First-principles data

When PCl3 adsorbed on the α-quartz SiO2 (0001) surface (9.7 geminal silanols nm⁻²) (non-dissociative adsorption, θ = 0.70 nm⁻²) is calculated with RPBE-D3//r²SCAN+rVV10 (remark: the same calculation in r2SCAN+rVV10 missed its lab check), the adsorption energy (negative if bound) is -0.29 eV.